Calculated properties

Te₈Se(1 0 0) slab (space group C2, no. 5), 11.1 Å slab / HSE06@PBE / electron affinity: 3.99 eV
PbZnSeTe (space group R3m, no. 160), ultrathin sheet, 4-layer-thick film / DFT-HSE06 (remark: doubtful) / electron affinity: 4.29 eV
chalcopyrite MgSiN2 (space group I-42d), (110) surface, 8.2 Å film / DFT-PBE / electron affinity: 2.83 eV
In5P3As2 (space group I-4m2), (100) surface, 4.3 Å film / WC / electron affinity: 3.49 eV
PbHgTe₂ (space group P3m1, no. 156), ultrathin sheet, 1 layer thick / HSE06@PBE (remark: doubtful) / electron affinity: 4.39 eV
ordered Sn₀.₅Ge₀.₅Se (space group Pmc2₁, no. 26), ultrathin sheet, 2-layer-thick film / DFT (LDA) (remark: doubtful) / electron affinity: 4.29 eV
Na₂LiCo₃O₆(1 0 0) slab (space group C2/m, no. 12), 12.6 Å slab / DFT-PBE / electron affinity: 2.53 eV
monoclinic KO3Cl (space group P21/m), (010) surface, 5.6 Å film / PBE0@PBE / electron affinity: 0.69 eV
ordered GaTe₀.₅Se₀.₅ (space group R3m, no. 160), ultrathin sheet, 3-layer-thick film / revPBE+D3(BJ) (remark: doubtful) / electron affinity: 3.71 eV
AlBiO3 (space group R-3), (11-20) surface, 10.1 Å film / HSE03 / electron affinity: 3.01 eV
Al₃PAs₂(11-20) slab (space group P3m1, no. 156), 6.0 Å slab / PBE0@PBE / electron affinity: 4.56 eV
Bi₂Sb₂Se₃Te₃(0 1 0) slab (space group Cm, no. 8), 6.3 Å slab / DFT-PBE / electron affinity: 4.66 eV
Zn₂CdHg₃Te₆(0 1 0) slab (space group Cm, no. 8), 20.1 Å slab / DFT-HSE06 / electron affinity: 4.14 eV
ordered CdS₀.₇₅Te₀.₂₅(11-20) slab (space group R-3m, no. 166), 3.9 Å slab / DFT-r2SCAN / electron affinity: 4.03 eV
orthorhombic tridymite (silica) (space group C222₁, no. 20), (1 1 0) face, 8.7 Å slab / DFT (LDA) / electron affinity: 2.74 eV; vs measured: SiO2 (amorphous): electron affinity 0.9 eV (300 K, approximate)
La3LuO6 (space group Cm), (010) surface, 7.7 Å film / DFT-HSE06 / electron affinity: 1.04 eV
bronze-phase titanium dioxide(0 0 1) slab, 12.5 Å slab / DFT-PBEsol / electron affinity: 4.44 eV; vs measured: TiO2 (rutile, P42/mnm): electron affinity 4 eV (single crystal, vacuum-reduced n-type, derived using Au work function 4.9 eV, Au Schottky barrier height)
HfThSi₂O₈(1 0 0) slab (space group I-4m2, no. 119), 3.4 Å slab / DFT-PBEsol / electron affinity: 3.27 eV
copper aluminum ditelluride(11-20) slab (space group R-3m, no. 166), 4.0 Å slab / DFT-PBEsol / electron affinity: 3.34 eV
BiInSe3, sheet / DFT-PBE (remark: doubtful) / electron affinity: 4.44 eV
Ga3P3H2 (space group R3m), sheet, 2 layers / DFT-HSE06 (remark: doubtful) / electron affinity: 1.81 eV
HgZnSSe(11-20) slab (space group P3m1, no. 156), 4.0 Å slab / DFT-HSE06 / electron affinity: 3.43 eV
ordered In₀.₇₅Ga₀.₂₅N(11-20) slab (space group R3m, no. 160), 8.6 Å slab / PBEsol+D3 / electron affinity: 4.57 eV
InTaS₂Se₂ (space group Pm, no. 6), ultrathin sheet, 3-layer-thick film / vdW-DF-cx (remark: doubtful: the smearing may have much effect on the result) / electron affinity: 5.73 eV